Computed values

Formula & Symmetry & Method & Formation energy [eV/atom] \\
\hline
Cd2NH & R-3m & PET-OMAD-S (machine-learned potential) & 0.53 \\